[DFT (PBEsol)] Au2InMg4 [R-3m]: C33 = 92.30 GPa, C44 = 23.54 GPa, νH = 0.348, aggregate compressional wave velocity VP = 3.570 km s⁻¹, aggregate shear-wave velocity VS = 1.725 km s⁻¹, Debye temperature derived from elastic moduli = 212.6 K
[rVV10] AtO2Sb [Cmcm], biaxial ε∥ = +1%, (001) plane: ΔE vs. the undeformed cell = 1.713 meV per atom, mean in-plane stress (negative in compression) = 1.264 GPa
[MS0] GaRu4Sc2Zn [P4/mmm] (remark: doubtful: it includes the strain energy of another functional's geometry): E_f = -0.28 eV atom⁻¹
[HSE06 hybrid DFT] zinc-blende ZnS [F-43m], -2% uniaxial strain along [001]: calculated bandgap energy = 3.19 eV; vs experiment: unstrained ZnS (zincblende, F-43m): band gap = 3.54 eV (300 K, direct)
[r2SCAN meta-GGA] As2GaIn2P [Cm]: lowest optical phonon frequency at Γ (imaginary shown as negative) = 61.58 cm^-1, average κL at room temperature = 20.49 W/m·K, average κL at room temperature (isotopically pure) = 20.58 W/m·K
[HSE06 hybrid DFT] FeP [I4_1md] (remark: doubtful): lowest optical phonon frequency at Γ (imaginary shown as negative) = 144.8 cm^-1
[PET-OMat-S (machine-learned potential)] Li2PRbSe4 [I-42m]: E_f = -0.82 eV atom⁻¹
[MACE-MPA-0 (machine-learned potential)] Al5PtRu4 [P4/mmm]: E_f = -0.77 eV atom⁻¹
[SCAN] AlGa3P2AsSb [Pmm2] (remark: doubtful): directional harmonic mean hole mass ⟨1/mh*⟩⁻¹ = 0.290 m_0
[DFT (PBEsol)] ordered Mo0.4W0.6C [Amm2]: Debye temperature derived from elastic moduli = 704.8 K
[SevenNet-l3i5 (machine-learned potential)] AsCTi2 [P6_3/mmc] (remark: doubtful: it relaxed to a cell whose proportions differ from the given one's by over 8%): C44 = 79.89 GPa, νH = 0.280, aggregate compressional wave velocity VP = 6.343 km s⁻¹, aggregate shear-wave velocity VS = 3.507 km s⁻¹, Debye temperature derived from elastic moduli = 491.2 K
[r2SCAN meta-GGA] Ge2PdRhY [I-4m2]: mass per unit volume = 8.310 g/cc, average nearest-neighbor distance = 2.605 angstrom, lattice parameter a = 4.147 angstrom, lattice constant c = 10.30 angstrom, ⟨d⟩ from the Y site to its 16 NNs = 3.242 angstrom
[PET-MAD-S 1.6 (machine-learned potential)] C3NbTiW [Amm2]: mean atomic volume = 10.9 Å³ per atom
[r2SCAN meta-GGA] GeHf2O8Ti [Cmm2]: mass per unit volume = 7.489 g/cc, average nearest-neighbor distance = 1.951 angstrom, lattice parameter a = 6.603 angstrom, cell parameter along the b axis = 6.608 angstrom, lattice constant c = 6.154 angstrom, ⟨d⟩ from the Ge site to its 6 NNs = 1.919 angstrom
[DFT (PBEsol)] CaFeOSe [P2_1]: net magnetic moment μ = 0.00 μB per atom
[DFT (PBEsol)] La2MgO6Zr [C2/m]: mean atomic volume = 13.0 Å³ per atom
[DFT (PBEsol)] Ta2MnRu [Fm-3m]: E_f = -0.26 eV atom⁻¹
[r2SCAN meta-GGA] As2K2PbSn [P3m1]: CBM effective mass = 0.14 m_0
[rev-vdW-DF2] CoLaSi [I4_1md]: mean atomic volume = 19.9 Å³ per atom
[DFT (PBEsol)] CoCs2NiPdS4 [C2/m]: bulk elastic modulus = 24 GPa
[r2SCAN meta-GGA] half-Heusler TiIrAs [F-43m], at 2 GPa (remark: without LO-TO splitting): highest phonon wavenumber at q = 0 (without LO–TO splitting) = 262 cm^-1
[PET-OMat-S (machine-learned potential)] Mn2GaB6 [R-3m], on the lattice of Al2GaB6 (remark: without LO-TO splitting): highest phonon wavenumber at q = 0 (without LO–TO splitting) = 837 cm^-1
[r2SCAN meta-GGA] IrRu3 [Pmm2]: DOS near EF (about ±0.2 eV) = 0.779 states/eV per atom, mean Fermi speed = 6.050 10⁵ m/s, direction-averaged Drude plasma frequency = 8.288 eV, product of resistivity and electron mean free path, averaged over directions = 4.999 10⁻¹⁶ Ω m²
[SevenNet-0 (machine-learned potential)] GaLiSSe [I2_12_12_1], biaxial ε∥ = -1%, (010) plane: ΔE vs. the undeformed cell = 0.741 meV per atom, mean in-plane stress (negative in compression) = -0.539 GPa